{"compound": "CoIn2SnO6", "space_group": "R3", "system": "at 300 K", "method": "r2SCAN+U", "lattice thermal conductivity within one 100 nm grain (a) [W/(m K)]": 5.4, "lattice thermal conductivity within one 100 nm grain (b) [W/(m K)]": 5.4, "lattice thermal conductivity within one 100 nm grain (c) [W/(m K)]": 5.0}
{"compound": "Ruddlesden-Popper SrLa2Al2O7", "system": "at 600 K", "method": "r2SCAN meta-GGA", "lattice thermal conductivity within one 100 nm grain (a) [W/(m K)]": 4.1, "lattice thermal conductivity within one 100 nm grain (b) [W/(m K)]": 4.1, "lattice thermal conductivity within one 100 nm grain (c) [W/(m K)]": 3.0}
{"compound": "TlTmS2", "space_group": "R-3m", "system": "at 300 K", "method": "r2SCAN+rVV10", "lattice thermal conductivity within one 100 nm grain (a) [W/(m K)]": 1.9, "lattice thermal conductivity within one 100 nm grain (b) [W/(m K)]": 1.9, "lattice thermal conductivity within one 100 nm grain (c) [W/(m K)]": 0.87}
{"compound": "orthorhombic ZnSb", "space_group": "Pbca", "system": "at 300 K", "method": "r2SCAN meta-GGA", "lattice thermal conductivity within one 100 nm grain (a) [W/(m K)]": 1.3, "lattice thermal conductivity within one 100 nm grain (b) [W/(m K)]": 1.3, "lattice thermal conductivity within one 100 nm grain (c) [W/(m K)]": 1.4}
{"compound": "Mn2InTaO6", "space_group": "R3", "system": "at 300 K", "method": "r2SCAN+U", "lattice thermal conductivity within one 100 nm grain (a) [W/(m K)]": 3.4, "lattice thermal conductivity within one 100 nm grain (b) [W/(m K)]": 3.4, "lattice thermal conductivity within one 100 nm grain (c) [W/(m K)]": 3.2}
{"compound": "La2Se3", "space_group": "Pnma", "system": "at 300 K", "method": "r2SCAN+rVV10", "lattice thermal conductivity within one 100 nm grain (a) [W/(m K)]": 1.7, "lattice thermal conductivity within one 100 nm grain (b) [W/(m K)]": 2.5, "lattice thermal conductivity within one 100 nm grain (c) [W/(m K)]": 1.6}
{"compound": "NiU2O6", "space_group": "P321", "system": "at 300 K", "method": "r2SCAN+U", "lattice thermal conductivity within one 100 nm grain (a) [W/(m K)]": 3.1, "lattice thermal conductivity within one 100 nm grain (b) [W/(m K)]": 3.1, "lattice thermal conductivity within one 100 nm grain (c) [W/(m K)]": 4.8}
{"compound": "Hf2MoO6", "space_group": "P-1", "system": "at 600 K", "method": "r2SCAN+U", "lattice thermal conductivity within one 100 nm grain (a) [W/(m K)]": 8.3, "lattice thermal conductivity within one 100 nm grain (b) [W/(m K)]": 5.0, "lattice thermal conductivity within one 100 nm grain (c) [W/(m K)]": 5.6}
{"compound": "SrV2O5", "space_group": "Pmmn", "system": "at 300 K", "method": "r2SCAN+U", "lattice thermal conductivity within one 100 nm grain (a) [W/(m K)]": 6.9, "lattice thermal conductivity within one 100 nm grain (b) [W/(m K)]": 4.8, "lattice thermal conductivity within one 100 nm grain (c) [W/(m K)]": 3.2}
{"compound": "InGeS3", "space_group": "P-31m", "system": "at 300 K", "method": "r2SCAN+rVV10", "lattice thermal conductivity within one 100 nm grain (a) [W/(m K)]": 4.2, "lattice thermal conductivity within one 100 nm grain (b) [W/(m K)]": 4.2, "lattice thermal conductivity within one 100 nm grain (c) [W/(m K)]": 0.87}
{"compound": "Ho2O3", "space_group": "C2/m", "system": "at 300 K", "method": "r2SCAN meta-GGA", "lattice thermal conductivity within one 100 nm grain (a) [W/(m K)]": 2.7, "lattice thermal conductivity within one 100 nm grain (b) [W/(m K)]": 3.7, "lattice thermal conductivity within one 100 nm grain (c) [W/(m K)]": 2.6}
{"compound": "MgGa2Se4", "space_group": "R-3m", "system": "at 300 K", "method": "r2SCAN+rVV10", "lattice thermal conductivity within one 100 nm grain (a) [W/(m K)]": 7.7, "lattice thermal conductivity within one 100 nm grain (b) [W/(m K)]": 7.7, "lattice thermal conductivity within one 100 nm grain (c) [W/(m K)]": 0.70}